First-principles data

compound  space group  case  method  remark  result
tetragonal Ti$_{8}$Ru$_{3}$Pd  P4/mmm  -  DFT (LDA)  doubtful: it includes the strain energy of another functional's geometry  ΔE$_{f}$ -0.5 eV per atom
Sn2BiSbTe5  Cmc21  -  DFT (LDA)  doubtful: it includes the strain energy of another functional's geometry  ΔE$_{f}$ -0.1 eV per atom
monoclinic GeSi$_{7}$  Cm  under biaxial strain of +0.8% in the (010) plane  MACE-MPA-0 (machine-learned potential)  -  E$_{strained}$ − E$_{unstrained}$ 1.452 meV atom⁻¹; mean biaxial stress (tension positive) 1.387 GPa
MnFe2Pt2Pd  P4/mmm  -  DFT (r2SCAN)  -  net magnetization 1.9 μB per atom
hexagonal GaB$_{2}$As$_{3}$  P6$_{3}$mc  same cell size and shape as AlB$_{2}$As$_{3}$  HSEsol  -  computed minimum vertical band gap 0.918 eV
monoclinic BaSrCu$_{3}$O$_{5}$  C2/m  C2/m ordering, 80% unlike pairs  DFT (r2SCAN)  -  N(E) within ~0.4 eV of E$_{F}$ 0.258 states/eV per atom; relative energy vs. Amm2 ordering -3.242 meV atom⁻¹
orthorhombic Mn$_{5}$Pd  Amm2  -  WC  -  N(E) within ~0.2 eV of E$_{F}$ 1.263 states/eV per atom
TiF3  Pm-3m  -  MACE-MPA-0 (machine-learned potential)  -  incompressibility 95 GPa
tetragonal Sc$_{3}$IrZn$_{2}$  I4/mmm  I4/mmm ordering, 56% unlike pairs  DFT (r2SCAN)  -  ΔE$_{f}$ -0.7 eV per atom
tetragonal TlNa$_{2}$AgO$_{2}$  I4/mmm  -  DFT (PBEsol)  -  N(E) within ~0.2 eV of E$_{F}$ 0.053 states/eV per atom; isotropic shear modulus μ (Hill approximation) 18.32 GPa; Young's modulus E in the Hill approximation 48.68 GPa; single-crystal elastic constant C11 83.75 GPa; single-crystal elastic constant C12 17.14 GPa; single-crystal elastic constant C13 36.82 GPa
triclinic C$_{2}$H$_{7}$ClN$_{4}$O$_{4}$Se  P-1  -  rVV10  -  mean atomic volume 11 Å^3/atom
tetragonal CrRh$_{4}$  I4/m  under biaxial strain of -1% in the (001) plane  DFT (r2SCAN)  -  out-of-plane strain normal to (001) 0.938 %